Simulation summary

Fe2O(PO4) (C2/c) / a study of an altermagnet's splitting in HSE06 (with r²SCAN+U's k-mesh correction) (remark: from a coarse k-mesh) / mean AM spin splitting at the HSE06 level: 0.303 eV
ZrRuO$_4$ (I4$_1$md) / HSE06 / mean AM spin splitting at the HSE06 level: 0.215 eV
GaV$_2$O$_4$ (I$\bar{4}$m2) / HSE06 / mean AM spin splitting at the HSE06 level: 0.128 eV
NaGaCr4S8 (F-43m) / a test of r²SCAN's magnetic order (no splitting calculated) / mean AM spin splitting at the HSE06 level: 0.000 eV
copper(II) oxysulfate (Fddd) / HSE06 / mean AM spin splitting at the HSE06 level: 0.079 eV
cupric molybdate (Pnma) / HSE06 / mean AM spin splitting at the HSE06 level: 0.016 eV
Ba$_2$Ru$_3$O$_8$ (C2/m) / a test of r²SCAN's magnetic order (no splitting calculated) (remark: not an altermagnet) / mean AM spin splitting at the HSE06 level: 0.000 eV
molybdenum(III) bromide (R$\bar{3}$c) / HSE06 / mean AM spin splitting at the HSE06 level: 0.052 eV
Cr$_2$Br$_3$Cl$_3$ (R32) / a test of r²SCAN+U's magnetic order (no splitting calculated) (remark: not an altermagnet) / mean AM spin splitting at the HSE06 level: 0.000 eV
Mn2RhH4Br (P-4m2) / a test of r²SCAN+rVV10's magnetic order (no splitting calculated) (remark: not an altermagnet) / mean AM spin splitting at the HSE06 level: 0.000 eV
copper monoxide (P2$_1$/c) / HSE06 / mean AM spin splitting at the HSE06 level: 0.022 eV
Cs$_2$Ni$_3$F$_8$ (C2/m) / a test of r²SCAN+U's magnetic order (no splitting calculated) (remark: not an altermagnet) / mean AM spin splitting at the HSE06 level: 0.000 eV
Fe$_2$O(AsO$_4$) (P2/c) / a test of r²SCAN+U's magnetic order (no splitting calculated) / mean AM spin splitting at the HSE06 level: 0.000 eV
titanium(III) borate (C2/c) / a test of r²SCAN's magnetic order (no splitting calculated) (remark: not an altermagnet) / mean AM spin splitting at the HSE06 level: 0.000 eV
AlOsO$_4$ (P$\bar{4}$2$_1$m) / a test of r²SCAN's magnetic order (no splitting calculated) (remark: not an altermagnet) / mean AM spin splitting at the HSE06 level: 0.000 eV
AlV2O4 (Cm) / a test of r²SCAN+U's magnetic order (no splitting calculated) (remark: not an altermagnet) / mean AM spin splitting at the HSE06 level: 0.000 eV
dimolybdenum pentoxide (C2/c) / HSE06 / mean AM spin splitting at the HSE06 level: 0.291 eV
CrSbO$_3$ (Pnma) / HSE06 / mean AM spin splitting at the HSE06 level: 0.043 eV
Co$_2$Fe$_6$VO$_8$(PO$_4$)$_3$ (C2) / HSE06 / mean AM spin splitting at the HSE06 level: 0.249 eV
Lu$_2$CuO$_4$ (I4/mmm) / a test of r²SCAN+U's magnetic order (no splitting calculated) (remark: not an altermagnet) / mean AM spin splitting at the HSE06 level: 0.000 eV
Mn$_2$TeSe (P$\bar{6}$m2) / HSE06 / mean AM spin splitting at the HSE06 level: 0.237 eV
DyV2O4 (I41md) / a study of an altermagnet's splitting in HSE06 (with r²SCAN+U's k-mesh correction) (remark: from a coarse k-mesh) / mean AM spin splitting at the HSE06 level: 0.104 eV
CuCr2O4 (I41/amd) / a test of r²SCAN+U's magnetic order (no splitting calculated) / mean AM spin splitting at the HSE06 level: 0.000 eV
SrMn$_2$ScAsO$_3$ (I4mm) / a test of r²SCAN's magnetic order (no splitting calculated) (remark: not an altermagnet) / mean AM spin splitting at the HSE06 level: 0.000 eV